Formula, Symmetry, Case, Method, Result
PbSbAsO6, P312, biaxially strained by +2.4% in the (0001) plane, PBEsol, energy difference ΔE with respect to the unstrained lattice 13.83 meV per atom; avg. in-plane stress (+ = tension) 6.681 GPa
Sc2Ti2O7, C2/m, biaxially strained by +1.5% in the (010) plane, r2SCAN, energy difference ΔE with respect to the unstrained lattice 3.822 meV per atom; avg. in-plane stress (+ = tension) 3.306 GPa
K4SrSe2F2, P4/mmm, uniaxial [001] strain of +2.4%, PBE+D3(BJ), "energy difference ΔE with respect to the unstrained lattice -0.030 meV per atom; σ (uniaxial, tension positive) 0.088 GPa"
Bi3Se4, R-3m, uniaxial [1-100] strain of +1.6%, GFN1-xTB (tight binding), "energy difference ΔE with respect to the unstrained lattice -11.96 meV per atom; σ (uniaxial, tension positive) -1.511 GPa"
indium monoselenide, -, "free-standing 2D crystal, isotropic in-plane strain of +1%", r2SCAN, energy difference ΔE with respect to the unstrained lattice 1.176 meV per atom; avg. in-plane σ2D (tension > 0) 0.347 N/m
yuanjiangite (AuSn), -, uniaxial [1-100] strain of -2%, PET-OMAD-S (machine-learned potential), "energy difference ΔE with respect to the unstrained lattice 1.855 meV per atom; σ (uniaxial, tension positive) -1.248 GPa"
IrCoSi2, P2_1, uniaxial [100] strain of -2%, PBEsol, "energy difference ΔE with respect to the unstrained lattice 3.428 meV per atom; σ (uniaxial, tension positive) -4.705 GPa"
Ga4AlP2As3, R3m, -0.75% biaxial strain in the (0001) plane, PBEsol, energy difference ΔE with respect to the unstrained lattice 1.487 meV per atom; avg. in-plane stress (+ = tension) -1.334 GPa
InAlPAs, Pmm2, biaxially strained by +1.5% in the (001) plane, PBE, energy difference ΔE with respect to the unstrained lattice 3.069 meV per atom; avg. in-plane stress (+ = tension) 1.377 GPa
K2PdC2, P-3m1, "-2.25% biaxial strain in the (10-10) plane, other dimensions held", r2SCAN, energy difference ΔE with respect to the unstrained lattice 13.66 meV per atom; avg. in-plane stress (+ = tension) -4.204 GPa
ScAlO3, R3c, +1.5% biaxial strain in the (0001) plane, PBEsol, energy difference ΔE with respect to the unstrained lattice 6.160 meV per atom; avg. in-plane stress (+ = tension) 6.946 GPa
wurtzite aluminum nitride, -, "biaxially strained by +1.5% in the (0001) plane, cell otherwise fixed", PBEsol, energy difference ΔE with respect to the unstrained lattice 7.316 meV per atom; avg. in-plane stress (+ = tension) 7.238 GPa
Ba3ZrTi2O9, Pmm2, uniaxial [010] strain of -2.4%, PET-OMat-S (machine-learned potential), "energy difference ΔE with respect to the unstrained lattice 5.500 meV per atom; σ (uniaxial, tension positive) -5.099 GPa"
zinc-blende gallium(III) nitride, F-43m, biaxially strained by +2.4% in the (001) plane, MACE-MPA-0 (machine-learned potential), energy difference ΔE with respect to the unstrained lattice 8.876 meV per atom; avg. in-plane stress (+ = tension) 5.068 GPa
SnGeSi4, Imm2, biaxially strained by -1.5% in the (001) plane, LDA, energy difference ΔE with respect to the unstrained lattice 4.591 meV per atom; avg. in-plane stress (+ = tension) -2.240 GPa
SrCaZrTiO6, P-42c, uniaxial [001] strain of +2%, rigid-ion Morse (force field), "energy difference ΔE with respect to the unstrained lattice 4.651 meV per atom; σ (uniaxial, tension positive) 5.668 GPa"
RbLaF4, R-3m, biaxially strained by +0.8% in the (0001) plane, optB88-vdW, energy difference ΔE with respect to the unstrained lattice 0.828 meV per atom; avg. in-plane stress (+ = tension) 0.861 GPa
GaAlB2N4, P3m1, +1.5% biaxial strain in the (0001) plane, MACE-MPA-0 (machine-learned potential), energy difference ΔE with respect to the unstrained lattice 6.161 meV per atom; avg. in-plane stress (+ = tension) 7.651 GPa
HfSSe, -, "free-standing 2D crystal, isotropic in-plane strain of +1%", PBEsol, energy difference ΔE with respect to the unstrained lattice 2.052 meV per atom; avg. in-plane σ2D (tension > 0) 0.901 N/m
In5PAs4, I-4, uniaxial [100] strain of -1%, LDA, "energy difference ΔE with respect to the unstrained lattice 0.478 meV per atom; σ (uniaxial, tension positive) -0.521 GPa"
tetragonal PTO, P4mm, biaxially strained by -0.8% in the (110) plane, PET-MAD-S 1.6 (machine-learned potential), energy difference ΔE with respect to the unstrained lattice 0.954 meV per atom; avg. in-plane stress (+ = tension) -1.484 GPa
Fe4CoNi3, P4mm, biaxially strained by +2.4% in the (100) plane, PET-OMat-S (machine-learned potential), energy difference ΔE with respect to the unstrained lattice 14.18 meV per atom; avg. in-plane stress (+ = tension) 8.237 GPa
CdHgSTe, P3m1, "+1% strain along the [0001] axis, no transverse cell relaxation", PBEsol+D3, "energy difference ΔE with respect to the unstrained lattice 0.763 meV per atom; σ (uniaxial, tension positive) 0.839 GPa"
Pb3ZrSn2O9, Pmm2, -0.5% biaxial strain in the (001) plane, PBEsol, energy difference ΔE with respect to the unstrained lattice 0.525 meV per atom; avg. in-plane stress (+ = tension) -1.233 GPa